Computed values

Calculations on the dissociative attachment of a free electron to NOI (gas phase, products NO⁻ and I) with CCSD(T)//ωB97X-D3(BJ) (remark: not checked against measurements) yield a reaction threshold energy from thermochemistry at 0 K of 0.59 eV. With HSE06 on r2SCAN geometries, we obtain for an O atom (bonded to 2 In and 2 Zn at 1.92 to 2.26 Å) in amorphous In-Ga-Zn oxide (In:Ga:Zn = 5:1:6) (defect-free, quenched sample 4) (remark: such values missed their lab check; a learned potential made the glass; the sign means little, as η is near 1) a ¹⁷O C_Q of -2.09 MHz. With ωB97M-V//ωB97X-D3(BJ), we obtain for the entrance-channel complex of the gas-phase MoOCl<sub>4</sub> + SiH<sub>3</sub>OH → MoO(OSiH<sub>3</sub>)Cl<sub>3</sub> + HCl reaction (singlet; second reactant: a molecular model of a lone silanol, in its smallest model; surface modeled: silica) (remark: not checked against measurements) an enthalpy at 298 K with respect to the infinitely separated reactants of -57.7 kJ/mol. With ωB97M-V/SMD//B3LYP-D4, we obtain for the second intermediate in the aqueous cleavage of the In-O bond of In(OH)2(H2O)-OIn(OH)2(H2O) (a cluster model of In2O3) by HO2⁻ (keeping its O-O bond) (3 further explicit waters, etchant at 1 mol/L, a path on which the metal first binds the new group; at this point: with the bond whole and a new group other than water on the metal) an In–O(leaving group) Wiberg bond index of 0.39, an intrinsic atomic orbital (IAO) charge on the In center of 1.56 e and an IAO atomic charge on the departing O atom of -0.92 e. Calculations on the reaction O-H* + Ti(NMe2)4 → O-Ti(NMe2)3* + HNMe2 (Ti(NMe2)4 = tetrakis(dimethylamido)titanium) at a full inhibitor layer of aniline (bound by aniline + OH* → C6H6N* + H2O; 2.7 per nm²) on amorphous TiO<sub>2</sub> with 4.1 OH/nm² (1.46 nm² cell) with rev-vdW-DF2//r2SCAN+rVV10 (remark: not checked against measurements; a surface atom is drawn up, over an unknown barrier; one patch of a glass that a learned potential made) yield a ΔE<sub>r</sub> for forming the adsorbed products from the non-interacting reactants of -1.28 eV and a reaction energy from the separated reactants to the separated products of -0.19 eV. With PBEsol ΔSCF on r2SCAN+rVV10 geometries, we obtain for an F atom (bonded to Si, and to Al of the surface; F-Si 1.81 Å, F-surface Al 1.76 Å; one of 2 alike) of intact adsorbed SiF4 on amorphous Al<sub>2</sub>O<sub>3</sub> bearing 7.2 fluorine atoms per square nanometer (coverage 0.90 per nm²) (remark: not checked against measurements; one small patch, and a learned potential made the glass; the surface is metastable, as it has a lower form; at best metastable, as a reacted form is lower; a bond of the surface opens) a F 1s binding energy minus that of F bonded to Si in gaseous SiF<sub>4</sub> of -0.55 eV. Calculations on an N atom (bonded to H and 2 C) of intact adsorbed imidazole on Cl–Si(100)(2×1) with one Si–Cl bond per dimer atom (coverage 0.85 per nm²) with r2SCAN+rVV10 (remark: a bond of the surface opens) yield a bond distance R(N–H) of 1.01 Å, a shortest N–C bond length of 1.33 Å, a largest bond length d(N–C) of 1.38 Å and a height above the topmost non-hydrogen atom of the adsorbate-free surface of 1.4 Å. With LAK on r2SCAN geometries, we obtain for an O atom (bonded to 3 In; 2.85 Å from the defect) at an O vacancy holding two H (charge +2; as one H on metal and a hydroxyl; the missing O was bonded to 1 In and 2 Ga; nearest metals Ga at 1.7 Å, Ga at 2.2 Å, In at 2.4 Å, In at 3.2 Å and Ga at 3.4 Å) in amorphous In-Ga-O with In:Ga = 3:1 (remark: such values missed their lab check; a learned potential made the glass; includes a lasting rearrangement of the glass) a ¹⁷O C_Q of 5.02 MHz. Calculations on gaseous CrOCl4⁺ (doublet, rearranged, cation of: tetrachlorooxochromium) with ωB97X-D3(BJ) yield a ZPVE of 0.257 eV, a minimum harmonic frequency ω<sub>min</sub> of 52 cm^-1 and a highest harmonic vibrational frequency of 1207 cm^-1. Calculations on the (O<sub>i</sub> + Ga<sub>In</sub>) complex in cubic indium oxide (charge +2, on the In site with 6 O at 2.13 to 2.23 Å, atom: Ga with 5 O at 1.89 to 2.01 Å, part of the defect) with PBEsol ΔSCF on r2SCAN geometries (remark: such values missed their lab check, which had only other elements) yield a Ga 2p BE shift referenced to the gallium-on-indium defect with charge 0 of 1.24 eV. With RPBE-D3//r2SCAN+rVV10, we obtain for GeMe4 adsorbed on α-cristobalite SiO2(101) with 4.9 single silanols per nm² (coverage 0.61 per nm², intact) (remark: the same calculation in r2SCAN+rVV10 missed its lab check) an adsorption energy, negative when adsorption is favourable of -0.43 eV. With r2SCAN+rVV10, we obtain for the 180° domain wall on (11-20) in R3c LiTaO3 (the Y wall, at -2% biaxial strain across the polar axis) a domain wall thickness 2ξ from a hyperbolic tangent fit of 2.8 Å. With DFT-LDA, we obtain for layered hexagonal Ga<sub>0.75</sub>Sc<sub>0.25</sub>N alloyed with In (8.33% of the cation sublattice), flat layers imposed (stress-free, one quasi-random Ga32Sc12In4N48 cell) (remark: not checked against measurements) an a-axis length of 3.421 Å and a unit-cell dimension along the c axis of 4.557 Å. With PBEsol (partly with r2SCAN force constants) + T-matrix and Boltzmann transport, we obtain for interstitial F in 3C-SiC (F-43m) (charge +1, no free-carrier scattering, 1e20 defects/cm³, 300 K, relaxation-time approximation) (remark: the same calculation in r2SCAN missed its lab check on dopants that give free carriers; the defect's scattering is probably a little low; may not be converged in the phonon mesh; from a small supercell, whose images affect the defect strongly; rough, as an atom is too loosely held to be harmonic) a phonon frequency at 50% thermal conductivity accumulation of 4.0 THz and a phonon mean free path at 50% cumulative thermal conductivity of 710 nm. With r2SCAN-D4/SMD//B3LYP-D4, we obtain for the aqueous cleavage of the Si-N bond of Si(NHSiH3)2(OH)-NHSiH3 (a cluster model of silicon nitride) by HF (3 further explicit waters, etchant at 1 mol/L, associative path) (remark: this method missed its lab check) a relative Gibbs energy of the pre-reactive complex (25 °C, separated reactants as zero) of 23.8 kJ/mol, a ΔG<sub>TS1</sub> relative to the sum of the isolated reactants (Si–F bond making, T = 25 °C) of 44.8 kJ/mol, a ΔG for forming the first intermediate, an adduct, from the separate reactants at 25 °C of -9.3 kJ/mol, a Gibbs free energy of the second intermediate (adduct) relative to the separated reactants at 25 °C of -5.1 kJ/mol, a Gibbs energy at 25 °C of the second transition state, where the silicon–nitrogen bond breaks, referenced to infinitely separated reactants of 1.6 kJ/mol and a free energy of the product complex with respect to the isolated reactants at 25 °C of -30.4 kJ/mol. With scalar-relativistic LDA, we obtain for an isolated Li⁰–Pd⁰ atom pair (lowest electronic state found, head-on collision, by centre-of-mass energy) (remark: not checked against measurements) a minimum internuclear distance at a collision energy of 1 eV of 1.440 Å, a minimum internuclear distance at a collision energy of 3 eV of 1.328 Å, a minimum internuclear distance at a collision energy of 10 eV of 1.138 Å, a minimum internuclear distance at a collision energy of 30 eV of 0.935 Å, a minimum internuclear distance at a collision energy of 100 eV of 0.700 Å and a minimum internuclear distance at a collision energy of 300 eV of 0.4991 Å. With DD-r2SCAN, we obtain for the point defect W<sub>Ga</sub> in IGZO (#10) (with its cations ordered, in its lowest form at each charge) (remark: not checked against measurements) a relaxation volume of the defect with charge +1, electron chemical potential at the VBM of 8.6 Å^3 and a relaxation volume for q = +1, E<sub>F</sub> at the CBM of 12.3 Å^3. With RPBE, we obtain for aluminum nitride (#186) (wurtzite structure, in shear on (0001) along [1-100], other stresses relaxed) (remark: the same calculation in r2SCAN missed its lab check) an ideal shear strength (ISS) taken as the first peak in true stress of 19.6 GPa. With r2SCAN+rVV10, we obtain for bis(ethylcyclopentadienyl)ruthenium adsorbed on pristine Mo(110) (1.12 nm² cell) (remark: the adsorbed molecule has a nearly broken bond) a dipole moment change per cell upon adsorption (positive end outward = positive) of 0.84 e Å, a ΔΦ<sub>ads</sub> of -1.40 eV, a zero-point vibrational energy correction to E<sub>ads</sub> of -0.30 eV and an adsorption entropy ΔS<sub>ads</sub> at 250 °C and 1 bar, harmonic approximation of -209 J/(mol K). Calculations on a layer of atomic O on the stepped Ir(211) surface (9.6 O atoms/nm²) with BEEF-vdW on rescaled rev-vdW-DF2 geometries (remark: the same calculation in rev-vdW-DF2 missed its lab check on pure metals) yield a mean adsorption energy per O atom (O taken from gaseous H2O minus H2, negative if exothermic) of 0.80 eV. With HSE06 + Boltzmann transport with a constant relaxation time, we obtain for HfRhSi (#62) (r2SCAN structure, axes b < a < c) (remark: the same calculation in r2SCAN missed its lab check on Hall coefficients for a constant mean free path; a component's sign depends on the scattering that is assumed) an ordinary Hall coefficient for B ∥ a and ω<sub>cτ</sub> ≪ 1 at 295 K (R<sub>H</sub> < 0 for electrons) of -0.355 ×10⁻¹⁰ m³/C, an ordinary low-field Hall coefficient R<sub>H</sub> for B ∥ b at 295 K (negative for electrons) of 2.68 ×10⁻¹⁰ m³/C, a weak-field ordinary Hall constant at 295 K for a c-axis field (positive if hole-like) of 0.491 ×10⁻¹⁰ m³/C and a directionally averaged low-field Hall coefficient R<sub>0</sub> at T = 295 K of 0.940 ×10⁻¹⁰ m³/C. With RPBE on rescaled rev-vdW-DF2 geometries, we obtain for the CoAl(110) slab with one In atom substituted at the Co site 4.1 Å below its Al/Co-terminated surface (remark: the same calculation in rev-vdW-DF2 missed its lab check on pure metals) a reaction energy for substituting In for Co, consuming InH<sub>3</sub>(g) and releasing 3/2 H<sub>2</sub>(g) and ferromagnetic Co(s) of 1.83 eV. Calculations on the gas-phase dissociative electron attachment e⁻ + InH2(SiMe3) → InH2 + SiMe3⁻ with PBE0-D3(BJ)//ωB97X-D3(BJ) (remark: not checked against measurements) yield a reaction threshold energy from thermochemistry at 0 K of 1.87 eV. Calculations on the CF<sub>2</sub>Br + I⁺ + 2e⁻ channel in the electron ionization of gas-phase CF<sub>2</sub>BrI with B2GP-PLYP-D3(BJ)//ωB97X-D3(BJ) (remark: this method's mean absolute error is over its lab check's limit) yield a reaction threshold energy from thermochemistry at 0 K of 12.26 eV.